When RhCl(CO)<sub>2</sub>(ads) → Rh(CO)<sub>2</sub>(ads) + Cl(ads) on Rh(111) at a NH precoverage of 6.0 nm⁻² (slab cell with a surface area of 1.01 nm²) is calculated with optB88-vdW//rev-vdW-DF2 (remark: the same calculation in rev-vdW-DF2 missed its lab check on clean surfaces' barriers; the layer rearranges into a higher form than its reference, and a lower one may exist; the barrier may be too high, as the path starts above the reactants' lowest state; the saddle has no imaginary mode on a rigid slab), the activation barrier from the adsorbed reactant is 0.63 eV.

We ran r²SCAN+rVV10//rev-vdW-DF2 on *CHCO → *CHC + *O over Ru(0001) (remark: the same calculation in rev-vdW-DF2 missed its lab check) and found that its activation barrier from the adsorbed reactant is 1.39 eV.

We ran RPBE//rev-vdW-DF2 on *BBB → *B2 + *B over Mo(110) (remark: a much lower path may exist) and found that its activation barrier from the adsorbed reactant is 1.25 eV.

We ran r²SCAN+rVV10//rev-vdW-DF2 on O elimination from cyclo[C(CH<sub>2</sub>CH<sub>3</sub>)(O)CHCHCHCH]* to give (EtCp)* + O* on Ir(211) (remark: the same calculation in rev-vdW-DF2 missed its lab check) and found that its activation barrier from the adsorbed reactant is 1.05 eV.